YZr4Ir5 (space group P4/mmm) | r2SCAN meta-GGA | absorption cross section per particle volume (C_abs/V) for a small sphere immersed in water, 400 to 700 nm: 16 μm²/μm³ | absorption cross section per particle volume (C_abs/V) for a small sphere immersed in water, 700 to 1350 nm: 6.0 μm²/μm³
YScMgAg (space group P4mm) | r2SCAN meta-GGA | absorption cross section per particle volume (C_abs/V) for a small sphere immersed in water, 400 to 700 nm: 24 μm²/μm³ | absorption cross section per particle volume (C_abs/V) for a small sphere immersed in water, 700 to 1350 nm: 7.7 μm²/μm³
La3Ru4Ge4 (space group I-43m) | r2SCAN meta-GGA | absorption cross section per particle volume (C_abs/V) for a small sphere immersed in water, 400 to 700 nm: 11 μm²/μm³ | absorption cross section per particle volume (C_abs/V) for a small sphere immersed in water, 700 to 1350 nm: 4.9 μm²/μm³
Fe2Rh (space group I4/mmm) | r2SCAN meta-GGA | absorption cross section per particle volume (C_abs/V) for a small sphere immersed in water, 400 to 700 nm: 12 μm²/μm³ | absorption cross section per particle volume (C_abs/V) for a small sphere immersed in water, 700 to 1350 nm: 5.1 μm²/μm³
CaRh3Sn2 (space group P6/mmm) | r2SCAN meta-GGA | absorption cross section per particle volume (C_abs/V) for a small sphere immersed in water, 400 to 700 nm: 25 μm²/μm³ | absorption cross section per particle volume (C_abs/V) for a small sphere immersed in water, 700 to 1350 nm: 3.9 μm²/μm³
TiTaZn2 (space group P4/mmm) | r2SCAN meta-GGA | absorption cross section per particle volume (C_abs/V) for a small sphere immersed in water, 400 to 700 nm: 14 μm²/μm³ | absorption cross section per particle volume (C_abs/V) for a small sphere immersed in water, 700 to 1350 nm: 6.3 μm²/μm³
Ti3Mo2Zn (space group Cmmm) | r2SCAN meta-GGA | absorption cross section per particle volume (C_abs/V) for a small sphere immersed in water, 400 to 700 nm: 11 μm²/μm³ | absorption cross section per particle volume (C_abs/V) for a small sphere immersed in water, 700 to 1350 nm: 4.5 μm²/μm³
InGa2Sn (space group P4/mmm) | r2SCAN meta-GGA | absorption cross section per particle volume (C_abs/V) for a small sphere immersed in water, 400 to 700 nm: 3.3 μm²/μm³ | absorption cross section per particle volume (C_abs/V) for a small sphere immersed in water, 700 to 1350 nm: 0.95 μm²/μm³
La2Ir4InGe3 (space group P-4m2) | r2SCAN meta-GGA | absorption cross section per particle volume (C_abs/V) for a small sphere immersed in water, 400 to 700 nm: 15 μm²/μm³ | absorption cross section per particle volume (C_abs/V) for a small sphere immersed in water, 700 to 1350 nm: 5.7 μm²/μm³
SbSe2 (space group Cmcm) | r2SCAN+rVV10 | absorption cross section per particle volume (C_abs/V) for a small sphere immersed in water, 400 to 700 nm: 7.4 μm²/μm³ | absorption cross section per particle volume (C_abs/V) for a small sphere immersed in water, 700 to 1350 nm: 2.7 μm²/μm³
L10 MnGa (space group P4/mmm) | r2SCAN meta-GGA | absorption cross section per particle volume (C_abs/V) for a small sphere immersed in water, 400 to 700 nm: 13 μm²/μm³ | absorption cross section per particle volume (C_abs/V) for a small sphere immersed in water, 700 to 1350 nm: 5.1 μm²/μm³
SrCu2Al3 (space group Cmcm) | r2SCAN meta-GGA | absorption cross section per particle volume (C_abs/V) for a small sphere immersed in water, 400 to 700 nm: 11 μm²/μm³ | absorption cross section per particle volume (C_abs/V) for a small sphere immersed in water, 700 to 1350 nm: 3.8 μm²/μm³
La2Ni4AsP3 (space group P-4m2) | r2SCAN meta-GGA | absorption cross section per particle volume (C_abs/V) for a small sphere immersed in water, 400 to 700 nm: 16 μm²/μm³ | absorption cross section per particle volume (C_abs/V) for a small sphere immersed in water, 700 to 1350 nm: 7.6 μm²/μm³
Hf3AuC (space group Pm-3m) | r2SCAN meta-GGA | absorption cross section per particle volume (C_abs/V) for a small sphere immersed in water, 400 to 700 nm: 9.6 μm²/μm³ | absorption cross section per particle volume (C_abs/V) for a small sphere immersed in water, 700 to 1350 nm: 4.1 μm²/μm³
Ca3YSb2 (space group Immm) | r2SCAN+rVV10 | absorption cross section per particle volume (C_abs/V) for a small sphere immersed in water, 400 to 700 nm: 9.6 μm²/μm³ | absorption cross section per particle volume (C_abs/V) for a small sphere immersed in water, 700 to 1350 nm: 6.1 μm²/μm³
SrAu2Sn (space group Pnma) | r2SCAN meta-GGA | absorption cross section per particle volume (C_abs/V) for a small sphere immersed in water, 400 to 700 nm: 17 μm²/μm³ | absorption cross section per particle volume (C_abs/V) for a small sphere immersed in water, 700 to 1350 nm: 4.3 μm²/μm³
Pd7Au5 (space group C2/m) | r2SCAN meta-GGA | absorption cross section per particle volume (C_abs/V) for a small sphere immersed in water, 400 to 700 nm: 19 μm²/μm³ | absorption cross section per particle volume (C_abs/V) for a small sphere immersed in water, 700 to 1350 nm: 4.6 μm²/μm³
Pd5ZnAl4 (space group P4/mmm) | r2SCAN meta-GGA | absorption cross section per particle volume (C_abs/V) for a small sphere immersed in water, 400 to 700 nm: 37 μm²/μm³ | absorption cross section per particle volume (C_abs/V) for a small sphere immersed in water, 700 to 1350 nm: 1.3 μm²/μm³
ZrRhIrIn (space group F-43m) | r2SCAN meta-GGA | absorption cross section per particle volume (C_abs/V) for a small sphere immersed in water, 400 to 700 nm: 11 μm²/μm³ | absorption cross section per particle volume (C_abs/V) for a small sphere immersed in water, 700 to 1350 nm: 5.9 μm²/μm³
Zr2NiGa8 (space group P4/mmm) | r2SCAN meta-GGA | absorption cross section per particle volume (C_abs/V) for a small sphere immersed in water, 400 to 700 nm: 13 μm²/μm³ | absorption cross section per particle volume (C_abs/V) for a small sphere immersed in water, 700 to 1350 nm: 4.4 μm²/μm³
Y2Cu3Zn4 (space group Fmmm) | r2SCAN meta-GGA | absorption cross section per particle volume (C_abs/V) for a small sphere immersed in water, 400 to 700 nm: 16 μm²/μm³ | absorption cross section per particle volume (C_abs/V) for a small sphere immersed in water, 700 to 1350 nm: 3.6 μm²/μm³
Ca3Zn4Si4 (space group Immm) | r2SCAN meta-GGA | absorption cross section per particle volume (C_abs/V) for a small sphere immersed in water, 400 to 700 nm: 8.7 μm²/μm³ | absorption cross section per particle volume (C_abs/V) for a small sphere immersed in water, 700 to 1350 nm: 3.2 μm²/μm³
ScTaCoRu (space group P4mm) | r2SCAN meta-GGA | absorption cross section per particle volume (C_abs/V) for a small sphere immersed in water, 400 to 700 nm: 8.9 μm²/μm³ | absorption cross section per particle volume (C_abs/V) for a small sphere immersed in water, 700 to 1350 nm: 4.4 μm²/μm³
HfRh2Au (space group P4/mmm) | r2SCAN meta-GGA | absorption cross section per particle volume (C_abs/V) for a small sphere immersed in water, 400 to 700 nm: 7.0 μm²/μm³ | absorption cross section per particle volume (C_abs/V) for a small sphere immersed in water, 700 to 1350 nm: 4.5 μm²/μm³